SrInNbO5 (C2/c) was studied in r2SCAN meta-GGA, where its absolute value of eQV_zz/h at the indium nucleus equals 115 MHz, its highest nuclear quadrupole resonance frequency of indium equals 19.1 MHz, its electric field gradient Vzz at Nb equals -5.88 ×10²¹ V/m², its EFG asymmetry (Nb) equals 0.89, its absolute value of eQV_zz/h at the niobium nucleus equals 45.5 MHz and its highest nuclear quadrupole resonance frequency of niobium equals 7.07 MHz.
monoclinic Ba2AmB2O6 (No. 12) was studied in r2SCAN meta-GGA, where its absolute value of eQV_zz/h at the boron nucleus equals 2.54 MHz and its highest nuclear quadrupole resonance frequency of boron equals 1.27 MHz.